* Q³ α-cristobalite SiO2(101) surface (4.9 SiOH nm⁻²), band of the O-H stretch of OH bonded to Ir and Si (one mode per cell) at the reacting site after the step O-H* + Ir(EtCp)(cod) → O-Ir(cod)* + EtCpH (cod = 1,5-cyclooctadiene), 1.6 nm² surface cell: PBEsol (remark: such values missed their lab check in r2SCAN+rVV10; another conformer than in r2SCAN+rVV10; the product may have lower forms) harmonic frequency 3377 cm^-1
* Ru(0001) with no preadsorbed species, band of the Zn-C stretch of CH2 bonded to C and Zn (one mode per cell) at the reacting site after the step ZnEt2 → ZnEt* + Et*, 1.0 nm² surface cell: PBEsol (remark: such values missed their lab check in r2SCAN+rVV10; the product may have lower forms) harmonic frequency 503 cm^-1
* wurtzite GaN (P63mc), B on Ga's site next to interstitial Be, charge 0, C1 but nearly Cs symmetry, local vibrational mode: the 2nd highest of 13: r2SCAN harmonic vibrational frequency 974 cm^-1, harmonic LVM frequency for ¹⁰B instead of ¹¹B at the defect B site 1005 cm^-1
* (2×1)-reconstructed Si(001) with all other surface sites left bare, band of the Si-H stretch of SiH bonded to two Si and Sn (one mode per cell) at the reacting site before the step H* + H* → H2(g) (at the two atoms of one dimer (Si-H and Sn-H)), 2.4 nm² surface cell: rev-vdW-DF2 harmonic frequency 2084 cm^-1
* NH2/NH-terminated β-Si3N4(0001) (6.0 NH2 nm⁻², 6.0 NH nm⁻²), band of the bend of CH bonded to two C (mixed with the skeletal bend at C bonded to two C and Si; the 8th highest in wavenumber of 9 such; one mode per cell) at the reacting site after the step N-H* + SiPh(OMe)3 → N-SiPh(OMe)2* + MeOH, 1.5 nm² surface cell: rev-vdW-DF2 (remark: such values missed their lab check in r2SCAN+rVV10; the product may have lower forms) harmonic frequency 726 cm^-1